DFT results

Within r2SCAN+rVV10, tetragonal Ag2CuPTe4 in I-4 (remark: without LO-TO splitting) is found to have a maximum zone-center phonon frequency (no LO-TO splitting) of 307 cm^-1. rhombohedral ZnGeF6 in R-3 was studied in r2SCAN meta-GGA (remark: without LO-TO splitting), where its maximum zone-center phonon frequency (no LO-TO splitting) equals 662 cm^-1. P-type carriers in cubic Ga8As7P in F-43m was studied in HSE06 + spin-orbit coupling, where its maximum power factor divided by relaxation time at 300 K with a Seebeck coefficient magnitude of at least 100 μV/K equals 5.9 ×10¹⁰ W/(m K² s) and its maximum power factor divided by relaxation time at 600 K with a Seebeck coefficient magnitude of at least 100 μV/K equals 27 ×10¹⁰ W/(m K² s). Within r2SCAN meta-GGA, Cu2HgSiSe4 in I-42m is found to have a one-dimensional r.m.s. amplitude of vibration of copper atoms at 0 K of 0.055 Å, a one-dimensional r.m.s. amplitude of vibration of mercury atoms at 0 K of 0.044 Å, a one-dimensional r.m.s. amplitude of vibration of silicon atoms at 0 K of 0.049 Å and a one-dimensional r.m.s. amplitude of vibration of selenium atoms at 0 K of 0.043 Å. Within r2SCAN meta-GGA, orthorhombic RbSF5 in Pnma is found to have a one-dimensional r.m.s. amplitude of vibration of rubidium atoms at 0 K of 0.059 Å, a one-dimensional r.m.s. amplitude of vibration of sulfur atoms at 0 K of 0.056 Å and a one-dimensional r.m.s. amplitude of vibration of fluorine atoms at 0 K of 0.080 Å. Within r2SCAN meta-GGA, cubic PtBe5 in F-43m (for T = 600 K) is found to have a median mean free path of heat carriers of 21 nm, a κ-weighted median phonon speed of 3.4 km/s and a median phonon scattering time for heat-carrying modes of 7.7 ps. orthorhombic SrMg2Pd in Cmcm was studied in r2SCAN meta-GGA, where its plasma energy ħω_p equals 4.5 eV, its square root of the mean-square Fermi velocity equals 0.58 ×10⁶ m/s, its N(EF) for both spins equals 0.59 per eV per atom, its λep equals 0.32, its transport EPC parameter equals 0.30 and its phonon energy at 50% of the integrated transport EPC strength λtr equals 12 meV. Ba2I3Br in C2/m was studied in r2SCAN+rVV10 (remark: without LO-TO splitting), where its maximum zone-center phonon frequency (no LO-TO splitting) equals 124 cm^-1.